{"formula": "OH-terminated α-cristobalite SiO₂(101), 4.9 single SiOH/nm²", "case": "reaction O-InMe2* + O3 → O-InMe(OOOMe)* (oxidant's insertion; following O-H* + InMe3 → O-InMe2* + CH4; the grafted In is bonded to one O and one OH of the surface), periodic surface cell, 1.63 nm²", "xc": "r2SCAN+rVV10", "remark": "not checked against measurements; one determinant describes ozone poorly", "apparent activation energy (TS relative to the separated reactants) [eV]": -0.58, "activation energy of the reverse reaction [eV]": 2.13}
{"formula": "amorphous Si3N4 with 4.3 NH2 and 4.3 NH per nm²", "case": "reaction Mo(MeCp)(CO)2(NO) → Mo(MeCp)(CO)(NO)* + CO (Mo(MeCp)(CO)2(NO) = dicarbonyl(methylcyclopentadienyl)(nitrosyl)molybdenum) at a full inhibitor layer of acetic acid (bound by AcOH + NH2* → C2H3O2* + NH3; 4.3 per nm²), 1.16 nm² cell", "xc": "HSE06-D3(BJ)//r2SCAN+rVV10", "remark": "not checked against measurements; an unconfirmed saddle; its edge-sharing tetrahedra may be unusually reactive; one patch of a glass that a learned potential made; the slab has a lower form", "apparent barrier (transition state vs. separated reactants) [eV]": 1.94, "E_a from the adsorbed state [eV]": 2.81, "transition-state destabilization by the inhibitor (positive if raised), inhibited minus uninhibited surface at their respective best sites [eV]": 1.66}
{"formula": "clean (0001) facet of Ru", "case": "reaction [C6H5N]H* + Ta(NMe2)5 → [C6H5N]Ta(NMe2)4* + HNMe2 (Ta(NMe2)5 = pentakis(dimethylamido)tantalum) at a full inhibitor layer of aniline (bound by aniline → C6H6N* + ½ H2; 1.9 per nm²), simulation cell cross-section 1.57 nm²", "xc": "r2SCAN+rVV10", "remark": "not checked against measurements", "apparent barrier (transition state vs. separated reactants) [eV]": 0.06, "E_a from the adsorbed state [eV]": 1.21, "ΔE_rxn (separated reactants → adsorbed products) [eV]": -0.57, "overall reaction energy, separated reactants to separated products [eV]": -0.47}